GGA-PBEsol gives Ge5C3 (space group P3m1) a formation energy from the elements of 0.48 eV/atom.
When GaP (zincblende, F-43m) is measured, the band gap is 2.25 eV (indirect). GGA-PBEsol predicts that GaP (space group P63/mmc) has a theoretical band gap E_g of 0.00 eV.
PET-OMat-S (machine-learned potential) predicts that Mn3SnN (space group R-3m) (remark: doubtful) has a mean atomic volume of 12.3 Å3/atom.
GGA-PBE predicts that ordered ZnS0.5Se0.5 (space group Cm) (remark: doubtful: it includes the strain energy of another functional's geometry) has a formation energy from the elements of -0.73 eV/atom.
GGA-PBEsol gives AgAu2Sb2 (space group I4/mmm) a theoretical band gap E_g of 0.00 eV.
WC gives CrMoN2 (space group P-3m1) (ordered P-3m1 structure with 62% unlike-atom pairs) (remark: doubtful: it includes the strain energy of another functional's geometry) a ΔE relative to the Cm configuration of 1.001 meV per atom.
GGA-PBE gives BaSrMn2O6 (space group P-6m2) (uniaxially strained by +2.4% along [1-100], zero transverse strain) (remark: not the ground state; doubtful: the gap is so narrow that the bands may be inverted) a CBM effective mass of 0.86 m_0.
SevenNet-0+D3(BJ) (machine-learned potential) gives SbGaAlN3 (space group Cc) an arithmetic mean of the Voigt and Reuss shear moduli of 59.25 GPa, a Young's modulus E in the Hill approximation of 153.8 GPa, a Poisson's ratio (Voigt–Reuss–Hill average) of 0.298, a longitudinal sound velocity v_l (polycrystalline) of 6.079 km/s, a transverse wave speed c_T in a polycrystalline solid of 3.259 km/s and an elastic Debye temperature θ_D of 461.7 K.
BLYP predicts that ordered NiGe0.125Si0.875 (space group Cm) has a DOS near E_F (about ±0.4 eV) of 0.287 states/eV per atom.
GGA-PBE predicts that defect chalcopyrite CdIn2Se4 (space group I-4) has a mean atomic volume of 30.1 Å3/atom.
PET-OMat-S (machine-learned potential) predicts that MgFeF4 (space group Cmmm) (-2.25% uniaxial deformation along [001]) has a mean atomic volume of 12.0 Å3/atom.
PET-OMAD-S (machine-learned potential) gives Cd4S3Se (space group Cm) (-4.5% biaxial strain in the (001) plane, other dimensions held) an E_strained − E_unstrained of 44.71 meV per atom and a mean in-plane normal stress in the tension-positive convention of -6.833 GPa.